With mTASK, we obtain for PNO₂F₆ [C2/m, #12] (1 GPa) a calculated smallest direct gap of 4.811 eV.